First-principles data

PBEsol run on LaLuAl2O6 (I-42m, no. 121) (remark: doubtful) finished: mean distance from the Lu site to its 8 nearest neighbours = 2.449 Å